Computed values

When KNbO3 (Amm2) (started as Amm2) is calculated with DFT-PBE, the lowest optical phonon at the zone centre (negative if imaginary) is 38.43 cm⁻¹, the mean electronic relative permittivity is 5.133 and the long-wavelength refractive index (mean over directions) is 2.266. Experimentally, it has an electronic permittivity of 4.5 (single crystal, at 1060 nm, square of refractive index at 1.06 um) and a refractive index of 2.3.
We ran PBE+D3(BJ) on Ga3PAs2 (No. 156) and found that its elastic constant C33 is 150.9 GPa, its elastic constant C44 is 39.06 GPa, its Poisson's ratio (Hill average) is 0.253, its Vickers hardness (empirical estimate) is 6.677 GPa, its longitudinal speed of sound in a polycrystal is 5.253 km/s and its transverse speed of sound in a polycrystal is 3.023 km/s.
We ran rev-vdW-DF2 on AlB5N6 (P-62m) and found that its hole mass (harmonic mean over directions) is 0.919 m_e.
We ran CHGNet 0.3.0+D3(BJ) (machine-learned potential) on 1T-HfSe2 (P-3m1) and found that its lowest optical phonon at the zone centre (negative if imaginary) is 88.43 cm⁻¹.